First-principles data

Formula, Functional, Remark, Rate per path of exchange with a surface atom (25 °C) [s⁻¹], Rate per path of exchange with a surface atom (100 °C) [s⁻¹], Rate per path of exchange with a surface atom (250 °C) [s⁻¹], Rate per path of exchange with a surface atom (400 °C) [s⁻¹]
isolated Cu adatom on Cu(111) with in-surface Mg at a concentration of 1/4 ML, transition-state theory on r2SCAN+rVV10, "not checked against measurements; the added element's arrangement is assumed; the prefactor is assumed, and may be tenfold off", 0.0018, 2.3, 8200, 770000